| formula | system | functional | nearest H–B distance (H in the molecule, B in the sheet) [Å] | longest S-H bond length in the molecule [Å] | largest sheet-atom displacement [Å] | total spin magnetic moment [μB] |
|---|---|---|---|---|---|---|
| one H2S molecule on free-standing monolayer h-BN with a triangular nine-atom hole (six B and three N) whose 9 rim atoms each carry one H | in its physisorption well | r²SCAN+rVV10 | 2.78 | 1.347 | 0.06 | 0.00 |